Computed values

Crystal, Space group, Case, Functional, Remark, Result
(101) face of alpha-cristobalite SiO2 carrying 4.9 hydroxyls per square nanometre as single silanols, -, "C atom (in C8H23HfN4; bonded to 3 H and N; C-N 1.47 Å; one of 2 alike) of the adsorbed product of the step O-Hf(NEtMe)3* + Me2NNH2 → O-Hf(NEtMe)2(NHNMe2)* + HNEtMe (earlier: Hf(NEtMe)4 binds at O-H and loses NEtMe as HNEtMe), coverage 0.61 × 10¹⁴ cm⁻²", PBEsol ΔSCF on r2SCAN+rVV10 geometries, "its lab check passed, but had no case like this; the product may have lower forms", "C 1s core ionization energy (relative to the vacuum level of the surface with no adsorbate, calibrated using one experimental peak) 291.17 eV"
m-hafnium oxide, -, "interstitial Ti atom, charge +3, spin 1/2, about C1 symmetry, nucleus: Ti with 6 O at 1.89 to 2.67 Å and 2 Hf at 2.57 to 2.69 Å, part of the defect and with the most spin", PBEsol on HSE06 geometries, "transition-metal guests' couplings missed their lab check; much of the isotropic part may be the PAW potential's error; the orbital term is left out, and may be large", isotropic HFCC of titanium-47 6.74 MHz
IGZO, P2/m, "complex of a Ga antisite on the Zn site and a vacancy on the Zn sublattice, Ga and Zn ordered in rows, charge 0, spin 1/2, about Cs symmetry, nucleus: O with 3 In at 2.22 Å, with the most spin", r2SCAN on HSE06 geometries, this charge is never the stable one; in a test radical the isotropic part was over 25% off the all-electron value, isotropic part of the ¹⁷O hyperfine tensor -84.4 MHz; anisotropic ¹⁷O hyperfine coupling constant b (A∥ = a + 2b) -104 MHz
clean Rh(111), -, "C atom (bonded to 3 H and Al, and to Rh of the surface; one of 2 alike) of intact adsorbed AlMe3, coverage 1.01 × 10¹⁴ cm⁻²", r2SCAN on r2SCAN+rVV10 geometries, -, ground-state partial charge on C from Bader analysis -0.44 e; Bader charge of C with the core hole (hole charge included) -1.23 e; increase in the adsorbate's Bader electron population with the core hole (an overestimate of the charge transfer) 0.68